First-principles data

1. InGaZnO4 (amorphous, low density, 5.53 g/cm³), O atom (bonded to 2 In and 2 Zn; 3.44 Å from the defect) at interstitial H (charge +1; as a hydroxyl; nearest metals In at 2.6 Å, In at 2.7 Å, Zn at 2.8 Å, Zn at 3.0 Å and In at 3.1 Å): LAK on r2SCAN geometries (remark: such values missed their lab check; a learned potential made the glass; the sign means little, as η is near 1) ¹⁷O C_Q -1.90 MHz